| formula | space group | functional | bulk modulus K [GPa] |
|---|---|---|---|
| KLi4NBr2 | R-3m | PBE0-1/3 | 31 |